{"compound": "LuPtSn", "space_group": "P-62m", "system": "r2SCAN structure", "method": "r2SCAN + SOC", "product ρλ of resistivity and mean free path (constant mean free path, along a) [×10⁻¹⁶ Ω m²]": 51.2, "product ρλ of resistivity and mean free path (constant mean free path, along c) [×10⁻¹⁶ Ω m²]": 14.0, "product ρλ of resistivity and mean free path (constant mean free path, from the conductivity's mean over directions) [×10⁻¹⁶ Ω m²]": 27.1}